formula & system & theory & interlayer distance between the facing atomic planes of layers 1 and 2 from the bottom [angstrom] & interlayer distance between the facing atomic planes of layers 2 and 3 from the bottom [angstrom] & interlayer distance between the facing atomic planes of layers 3 and 4 from the bottom [angstrom] & interlayer distance between the facing atomic planes of layers 4 and 5 from the bottom [angstrom] & interlayer distance between the facing atomic planes of layers 5 and 6 from the bottom [angstrom] \\
\hline
MoS$_2$, 6 layers, AbA CaC AbA BcB CaC AbA stacking & registry given bottom first, anions in caps & r2SCAN+rVV10 & 3.105 & 3.095 & 3.092 & 3.095 & 3.104 \\